Computed values

Ta3Pd2 [I4/mmm]
functional: EAM (force field)
lowest Γ-point phonon frequency excluding acoustic modes (imaginary reported as negative): 88.10 cm^-1

ScTiMn₄ [No. 216]
functional: r2SCAN meta-GGA
remark: doubtful
volume: 13.5 Å³/atom

La₂Zn₄AlGa₃ [No. 21]
functional: r2SCAN meta-GGA
density: 6.590 g/cm³
average nearest-neighbor distance: 2.668 Å
unit-cell parameter a: 6.031 Å
b: 10.72 Å
lattice parameter c: 6.044 Å
average distance from the La site to its 16 nearest neighbors: 3.343 Å

InMnVBr6 [P312]
functional: SevenNet-l3i5 (machine-learned potential)
lowest Γ-point phonon frequency excluding acoustic modes (imaginary reported as negative): 34.07 cm^-1

HfSiC₂ [No. 26], biaxial ε∥ = -1.2%, (001) plane
functional: HSE06 hybrid DFT
calculated VBM–CBM gap: 0.97 eV

Mg₃Rh₂PtIn₃ [No. 189]
functional: vdW-DF-C09
remark: doubtful: it includes the strain energy of another functional's geometry
formation energy per atom: -0.43 eV atom⁻¹

cotunnite-type CaF₂
functional: HSE06 hybrid DFT
lowest Γ-point phonon frequency excluding acoustic modes (imaginary reported as negative): 84.47 cm^-1

Sr₃BiBr₃ [No. 221]
functional: PET-OMAD-S+D3(BJ) (machine-learned potential)
remark: without LO-TO splitting
highest Γ-point phonon frequency: 166 cm^-1

SrMgCu₂Cd₂ [No. 164]
functional: DFT (PBEsol)
incompressibility: 52 GPa

Ba₃Sc₄O₉ [No. 148]
functional: r2SCAN+D3(BJ)
remark: doubtful: the cell's symmetry or starting geometry may have kept it from a lower structure
me*: 1.80 m_0

TiW₂ [No. 227]
functional: MS1
calculated VBM–CBM gap: 0.00 eV

Fe₃AlNi₂ [No. 156]
functional: DFT-LDA
DOS within ~0.2 eV of EF: 1.538 states/eV per atom
spin polarization near the Fermi level: 1.56 %
largest on-site spin moment: 2.384 μB

K₂GeSnBi₂ [No. 156]
functional: HISS
volume: 36.3 Å³/atom

HRhS₂ [No. 31], biaxial ε∥ = +2%, (010) plane
functional: HSE06+D3
maximum first-shell Rh–neighbour separation r_max: 2.416 Å
strain along the (010) plane normal: -2.212 %

MnCo₂Ga₃ [No. 123], biaxial ε∥ = -1.2%, (110) plane
functional: DFT-LDA
DOS within ~0.2 eV of EF: 0.468 states/eV per atom
spin polarization near the Fermi level: -10.68 %
largest on-site spin moment: 2.340 μB

Ca₄Cd₄SiGe₃ [No. 107]
functional: MS0
remark: doubtful
DOS within ~0.4 eV of EF: 0.208 states/eV per atom

Ta₂SiGe [No. 10]
functional: optB88-vdW
remark: doubtful: it includes the strain energy of another functional's geometry
formation energy per atom: -0.07 eV atom⁻¹

Hg2C2P3N [P21]
functional: r2SCAN+rVV10
me*: 0.45 m_0

NaLiAg₂HfS₄ [No. 111], biaxial ε∥ = +1%, (001) plane
functional: GW (G0W0@r2SCAN)
calculated VBM–CBM gap: 3.03 eV

WNi₃Ga₂ [No. 123]
functional: DFT (PBEsol)
intrinsic resistivity at 300 K: 14.5 μΩ·cm

Pb₅SSe₂Te₂ [No. 107]
functional: LDA+SOC
formation energy per atom: -0.36 eV atom⁻¹

ScZn₂SbSO₅ [No. 1]
functional: HSE06 hybrid DFT
calculated VBM–CBM gap: 3.00 eV

Ti₂SnGeO₈ [No. 65], keeping the Hf₂SnGeO₈ lattice
functional: r2SCAN meta-GGA
calculated Eg^dir: 1.635 eV

CuNbO₃ [No. 12], biaxial ε∥ = +3%, (100) plane
functional: DFT (PBEsol)
E_strain: 6.923 meV/atom
direction-averaged in-plane stress σip (positive for tension): 2.711 GPa